Calculations on the Hf–O bond-breaking reaction with two HF in aqueous etching of HfO$_{2}$, modeled by the Hf(OH)$_{3}$-OHf(OH)$_{3}$ cluster (3 further explicit waters, etchant at 1 mol/L, its parts already together, a path on which the metal first binds the new group) with r²SCAN-D4/SMD//B3LYP-D4 (remark: this method missed its lab check; includes the metal's uptake of water; the metal may hold too few waters; forms with a further bridge, which can be much lower, were left out) yield a Gibbs energy of the third intermediate relative to the separated reactants (with the bond whole and a new group other than water on the metal, 25 °C) of -155.3 kJ/mol, a Gibbs energy of the fourth transition state relative to the separated reactants (Hf-O breaks, 25 °C) of -146.0 kJ/mol and a Gibbs energy of the product complex relative to the separated reactants (25 °C) of -180.1 kJ/mol.

Calculations on the H$_{3}$O⁺-promoted hydrolysis of the Si–N bond of the Si3N4 model cluster SiF$_{3}$-NH$_{2}$ in water (3 further explicit waters, etchant at 1 mol/L, an alternative to the lowest path found, associative path) with ωB97M-V/C-PCM//B3LYP-D4 (remark: this method missed its lab check; rough, as a constrained structure stands in for a saddle; a structure keeps a stray imaginary mode; probably too high, as the hydronium must stay beside the bond; ωB97M-V's Si-N barriers are far below those from measured etch rates) yield a Gibbs energy barrier at 25 °C (largest rise from the reactants or any minimum reached first) of 61.4 kJ/mol.

Calculations on the reaction RuO4 → RuO3* + O* at a full inhibitor layer of butylphosphonic acid (bound by BuPO3H2 → PC4H10O3* + ½ H2; 5.7 per nm²) on bare Ru(0001) surface (1.57 nm² cell, gas at 10 Pa) with transition-state theory on r²SCAN+rVV10 (remark: not checked against measurements; each molecule is taken to wait as the bound ion; from a constrained structure, not a true saddle; includes a rearrangement of the surface; the adsorbed precursor is ionized, so this holds only at about one per cell; the inhibitors move aside, over an unknown barrier; the reference layer relaxed to a lower form; the top may be a constrained point on the way into the layer; with estimated vibrations) yield a log10 of the prefactor of the reaction from the adsorbed state in s⁻¹ (250 °C) of 12.1 and a log10 of the rate constant of the reaction from the adsorbed state in s⁻¹ (250 °C) of -8.4.

Calculations on the gas-phase reaction HfCpCl3 + Si(NH2)4 → Hf(NHSi(NH2)3)CpCl2 + HCl (second reactant: a molecular model of an amino group; surface modeled: silicon nitride) with ωB97M-V//ωB97X-D3(BJ) (remark: another of the model's groups binds in the highest saddle, which may lie too low) yield a Eckart tunneling factor at the highest transition state (100 °C) of 1, a Eckart tunneling factor at the highest transition state (200 °C) of 1, a Eckart tunneling factor at the highest transition state (300 °C) of 1 and a Eckart tunneling factor at the highest transition state (400 °C) of 1.

Calculations on a freestanding Hf$_{0.5}$Zr$_{0.5}$O$_{2}$ membrane with ($\bar{1}$01) faces and 8 cation layers, derived from the monoclinic P21/c polymorph (Hf and Zr in alternate planes, with 1 NH3 taken up on each face per 35 Å² cell) with r²SCAN+rVV10 (remark: not checked against measurements; sensitive to the arrangement of H) yield a magnitude of the difference between its faces' vacuum levels of 0.00 eV and a change in ionisation energy from the bare film (from the bulk band edge, mean of both faces) of -2.22 eV.

With PBEsol on HSE06 geometries, we obtain for a vacancy of O in bixbyite In2O3 in Ia-3 (charge +1, spin 1/2, about C1 symmetry, nucleus: In with 5 O at 2.07 to 2.20 Å, 3.56 Å from the atom with the most spin) (remark: probably depends on the cell's size) a quadrupole coupling eQVzz/h of ¹¹⁵In of -105 MHz and a net spin on the atom (in its Voronoi cell) of 0.037 electrons.

With r2SCAN meta-GGA, we obtain for a Si dangling bond (backed by three Si, a centre of the Pb family) near the interface of SiO$_{2}$ on strained Si$_{0.75}$Ge$_{0.25}$(110), lattice-matched in-plane to Si (1.0 Å into the Si0.75Ge0.25 from interface 1) (remark: one site in one model; the same calculation in HSE06 failed its lab check on Si and SiC) a transition level above valence band of Si0.75Ge0.25 (0/-1) of 0.41 eV.

Calculations on B-substituted GaN in the layered hexagonal phase, kept flat, with B at 8.33% cation-site occupancy (clamped to the wurtzite phase's (0001) plane at +3% biaxial strain, one quasi-random Ga44B4N48 cell) with DFT-LDA (remark: not checked against measurements) yield an energy relative to the wurtzite film of 392.3 meV per formula unit.